RPBE gives P on the Cu sublattice at the metastable structure of the Σ5 (310)[001] symmetric tilt boundary in θ-CuAl$_2$ (area per solute atom of 0.91 nm²) (remark: not checked against measurements; the solute relaxes over 1 Å off that site) a segregation energy at the most stable site, relative to a substitutional site in bulk CuAl$_2$ (negative = favorable segregation) of -0.63 eV.
optB88-vdW//rev-vdW-DF2 gives SiH$_2$(CH$_3$)$_2$/Mo(110) (remark: the same calculation in rev-vdW-DF2 missed its lab check on binding energies; some starts fell apart, so it may be short-lived) an adsorption Gibbs free energy ΔG$_{ads}$(T, p) at T = 200 °C and p = 10 Pa, harmonic approximation of -0.78 eV, an adsorption Gibbs free energy ΔG$_{ads}$(T, p) at T = 300 °C and p = 10 Pa, harmonic approximation of -0.53 eV and an adsorption Gibbs free energy ΔG$_{ads}$(T, p) at T = 400 °C and p = 10 Pa, harmonic approximation of -0.27 eV.
HSE06 predicts that Na on Si's site in 4H-SiC [P63mc] (on the 2a site with 4 C neighbours at a mean 1.88 Å, with the pure elements as reservoirs) (remark: not checked against measurements) has a defect formation energy with E$_F$ halfway between the VBM and CBM of 7.42 eV, an equilibrium charge state for a mid-gap Fermi level of -1 e, an energy of formation for net charge +1 with the electron chemical potential at the VBM of 7.05 eV, an energy of formation for net charge 0 with the electron chemical potential at the VBM of 7.54 eV, an energy of formation for net charge -1 with the electron chemical potential at the VBM of 8.99 eV and an energy of formation for net charge -2 with the electron chemical potential at the VBM of 10.79 eV.
HSE06 predicts that Li incorporated on the Mg sublattice (Li$_\text{Mg}$) in cubic MgO [Fm$\bar{3}$m] (charge state -1) has a radial distance R of the 6 nearest O atoms from Li of 2.15 Å and a stretching force constant between lithium and each of its 6 nearest oxygen atoms of -0.7 eV/Å².